Ru<sub>2</sub>IrCuAl<sub>4</sub> (P4/mmm) by GGA-PBEsol => density of states within about 0.4 eV of the Fermi level 0.329 states/eV per atom
Rb2IrF6 (Fm-3m) by MVS (remark: doubtful: the average over energy may be far from the value at the Fermi level itself, and can even change the other way) => density of states within about 0.4 eV of the Fermi level 0.484 states/eV per atom, spin polarisation near the Fermi level -91.22 %
HfTiSi<sub>4</sub> (Pmma), v<sub>Si</sub><sup>0</sup> (site 1 of 4), 48-site supercell by HSE06 => density of states within about 0.4 eV of the Fermi level 0.199 states/eV per atom
Sn<sub>5</sub>Ge<sub>8</sub>Si (Imm2) by LDA => density of states within about 0.4 eV of the Fermi level 0.074 states/eV per atom
Sc<sub>9</sub>Ga<sub>3</sub>O<sub>2</sub> (P-3m1), v<sub>Ga</sub><sup>0</sup> (site 2 of 2), 28-site supercell by r²SCAN => density of states within about 0.4 eV of the Fermi level 0.910 states/eV per atom
MnPd<sub>2</sub>Ga (P4/mmm), Ag<sub>Pd</sub>, 1/16 substitution by BEEF-vdW => density of states within about 0.4 eV of the Fermi level 0.561 states/eV per atom, spin polarisation near the Fermi level -58.28 %, net spin moment of the cell 33.19 μB, largest spin moment on one atom 3.801 μB
NaBi<sub>2</sub> (Fd-3m), Sn<sub>Bi</sub>, 1/16 substitution by r²SCAN (remark: doubtful) => density of states within about 0.4 eV of the Fermi level 0.258 states/eV per atom
Pd<sub>2</sub>B (Pnnm) by HSE06 => density of states within about 0.4 eV of the Fermi level 0.204 states/eV per atom
Au<sub>4</sub>Zn<sub>3</sub>In (P4/mmm), v<sub>Zn</sub><sup>0</sup> (site 2 of 3), 32-site supercell by r2SCAN+SOC (remark: doubtful) => density of states within about 0.4 eV of the Fermi level 0.264 states/eV per atom
D022 NbAl<sub>3</sub> (I4/mmm), vanadium at the aluminum position (site 2 of 2), 1/27 substitution by r²SCAN => density of states within about 0.4 eV of the Fermi level 0.230 states/eV per atom, spin polarisation near the Fermi level 36.34 %, net spin moment of the cell 1.806 μB, largest spin moment on one atom 1.840 μB
Ag<sub>6</sub>TeO<sub>8</sub> (R-3), Ag<sub>i</sub><sup>0</sup>, 30-site supercell by r2SCAN+D3(BJ)-ATM => density of states within about 0.4 eV of the Fermi level 0.320 states/eV per atom
Mg<sub>2</sub>Co<sub>4</sub>As<sub>3</sub>P (Amm2) by GGA-PBEsol => density of states within about 0.4 eV of the Fermi level 0.578 states/eV per atom, spin polarisation near the Fermi level -0.10 %, shear modulus (Hill average) 37.60 GPa, Young's modulus (Hill average) 102.7 GPa, highest zone-centre vibration of the computed cell 407.1 cm⁻¹, largest spin moment on one atom 0.470 μB
MgScMoO<sub>4</sub> (Imma) by HSE06 => density of states within about 0.4 eV of the Fermi level 0.235 states/eV per atom
SrMg<sub>2</sub>Rh<sub>2</sub> (P4/mbm), v<sub>Sr</sub><sup>0</sup>, 30-site supercell by rev-vdW-DF2 => density of states within about 0.4 eV of the Fermi level 0.743 states/eV per atom
CaAg<sub>4</sub>Al<sub>6</sub> (P-6m2), Cd<sub>Ag</sub> (9-fold site), 1/12 substitution by GGA-PBEsol => density of states within about 0.4 eV of the Fermi level 0.303 states/eV per atom
FeCoAl2 (I41/amd) by WC => density of states within about 0.4 eV of the Fermi level 0.796 states/eV per atom, spin polarisation near the Fermi level -31.78 %, largest spin moment on one atom 0.437 μB
AuSb (R-3m) by GAM => density of states within about 0.4 eV of the Fermi level 0.470 states/eV per atom
YNi<sub>4</sub>In (F-43m) by r²SCAN => density of states within about 0.4 eV of the Fermi level 0.746 states/eV per atom
Hf2CoSi2 (C2/m) by r2SCAN+SOC => density of states within about 0.4 eV of the Fermi level 0.558 states/eV per atom
Heusler FeCo<sub>2</sub>Ge by LAK => density of states within about 0.4 eV of the Fermi level 0.168 states/eV per atom, spin polarisation near the Fermi level 72.95 %, largest spin moment on one atom 3.131 μB
Ca<sub>4</sub>HfNb<sub>3</sub>N<sub>8</sub> (R-3m), C<sub>i</sub><sup>0</sup>, 32-site supercell by HSE06 => density of states within about 0.4 eV of the Fermi level 0.165 states/eV per atom
IrCuIn4 (Fmmm), neutral Ir vacancy, 24-atom cell by r2SCAN+SOC => density of states within about 0.4 eV of the Fermi level 0.458 states/eV per atom
CeNi<sub>9</sub>Si<sub>2</sub> (I4<sub>1</sub>/amd), Pt<sub>Ni</sub> (12-fold site), 1/18 substitution by r²SCAN => density of states within about 0.4 eV of the Fermi level 1.165 states/eV per atom
Hf<sub>2</sub>ZrRh (P4/mmm), Hf<sub>Rh</sub><sup>0</sup>, 32-site supercell by BEEF-vdW => density of states within about 0.4 eV of the Fermi level 1.082 states/eV per atom
SrLaTi<sub>2</sub>O<sub>6</sub> (Pmn2<sub>1</sub>), C<sub>O</sub> (site 3 of 4), 1/24 substitution by HSE06 => density of states within about 0.4 eV of the Fermi level 0.177 states/eV per atom
Ag6BiPSe8 (F-43m) by GGA-PBEsol => density of states within about 0.4 eV of the Fermi level 0.480 states/eV per atom, energy of mixing from Ag3BiSe4 and Ag3PSe4 in the P-43m structure 28.25 meV/atom
Ni<sub>5</sub>Al<sub>2</sub>Ge (C2/m), Cu<sub>Al</sub>, 1/8 substitution by r2SCAN+rVV10 (remark: doubtful: the average over energy may be far from the value at the Fermi level itself, and can even change the other way) => density of states within about 0.4 eV of the Fermi level 0.595 states/eV per atom
Pt2GaSi (P21/m) by r2SCAN+SOC => density of states within about 0.4 eV of the Fermi level 0.217 states/eV per atom
YFe<sub>2</sub>Ge<sub>2</sub> (I4/mmm), As<sub>Ge</sub>, dopant: As, 25% by HSE06 (remark: doubtful: the cells may be in different spin or electronic states, so their differences needn't come from the stated change) => density of states within about 0.4 eV of the Fermi level 0.266 states/eV per atom, spin polarisation near the Fermi level -16.82 %, net spin moment of the cell 10.49 μB, largest spin moment on one atom 2.744 μB
Sc<sub>4</sub>CoPd<sub>2</sub>Zn (R-3m), O<sub>i</sub><sup>0</sup>, 32-site supercell by BEEF-vdW => density of states within about 0.4 eV of the Fermi level 0.692 states/eV per atom
AgCu<sub>4</sub>Bi (F-43m), Mg<sub>Ag</sub>, 1/4 substitution by LDA (remark: doubtful) => density of states within about 0.4 eV of the Fermi level 0.249 states/eV per atom
Ta<sub>4</sub>AlC<sub>3</sub> MAX phase by vdW-DF3-opt1 => density of states within about 0.4 eV of the Fermi level 0.308 states/eV per atom